At the PBE level, Si3(BO3)4 in P-43m shows a volume of 19 Å³/atom.
According to r2SCAN+U, KNi2O4 in R-3m has a volume of 12 Å³/atom.